Calculated properties

At the HSE06 level, a nearest-neighbor P$_{\mathrm{Si}}$–V$_{\mathrm{Si}}$ pair in 3C-SiC (3C polytype, charge -1, spin 1, about Cs symmetry, nucleus: Si with 4 C at 1.83 to 1.91 Å, 3.66 Å from the atom with the most spin, mean of 2 alike) (remark: the isotropic part lacks core polarization) shows a ²⁹Si A-tensor principal component of least magnitude of 10.1 MHz, an intermediate-magnitude principal value of the ²⁹Si hyperfine tensor of 11.0 MHz and a ²⁹Si A-tensor eigenvalue of greatest magnitude of 11.7 MHz.
At the HSE06 level, a nearest-neighbor Te$_{\mathrm{Si}}$–Te$_{\mathrm{Si}}$ pair in c-Si (charge +1, spin 1/2, about C3v symmetry, nucleus: Si with 4 Si at 2.34 to 2.36 Å, 5.75 Å from the atom with the most spin, mean of 3 alike) (remark: probably depends on the cell's size; the isotropic part lacks core polarization) shows a ²⁹Si A-tensor principal component of least magnitude of -17.4 MHz, an intermediate-magnitude principal value of the ²⁹Si hyperfine tensor of -17.6 MHz and a ²⁹Si A-tensor eigenvalue of greatest magnitude of -18.5 MHz.